According to DD-PBE0, Na2Hg2TeSe (C2/m) has a calculated bandgap energy of 1.84 eV.